Computed values

crystal & symmetry & system & method & electron affinity χ [eV] \\
\hline
1T-PtSe2 & P-3m1 & sheet, 2 layers & rev-vdW-DF2 & 4.86 \\